Computed values

When gaseous SnBrI2 (name: bromodiiodotin) is calculated with ωB97M-V without VV10//ωB97X-D3(BJ) (remark: not checked against measurements), the isotropic static electronic polarizability is 21.1 Å^3. We ran r2SCAN ΔSCF on r2SCAN+rVV10 geometries on an F atom (bonded to Mo; one of 4 alike) of intact adsorbed MoF6 on bare amorphous InGaZnO4 (coverage 0.86 per nm²) (remark: not checked against measurements; one small patch, and a learned potential made the glass; partly dissociated, with a bond stretched by over 18%; a bond of the surface opens; less sure, as electrons probably drifted into a level that the hole pulls down) and found that its F 1s core-electron binding energy shift (ΔCEBE) relative to F bound to Mo in an isolated MoF6 molecule is -2.10 eV and its final-state contribution to the F 1s core-level shift relative to F bonded to Mo in gas-phase MoF6 is -1.49 eV. When Ti/1H-TaS2 free-standing monolayer with one S2 double vacancy, both S atoms of a column removed (one Ti atom) (adsorption minimum, periodically repeated 46-atom sheet) is calculated with rev-vdW-DF2, the Φ (atom side) is 5.36 eV. When the gas-phase reaction Bi(nPr)3 → Bi(nPr)2 + nPr is calculated with a collision-limit estimate on CCSD(T)//PBE0-D3(BJ) (remark: not checked against measurements), the log10 of the upper-bound first-order rate constant (s⁻¹) in the high-pressure limit at 200 °C is -2.3, the log10 of the upper-bound first-order rate constant (s⁻¹) in the high-pressure limit at 300 °C is 1.8 and the log10 of the upper-bound first-order rate constant (s⁻¹) in the high-pressure limit at 400 °C is 4.6.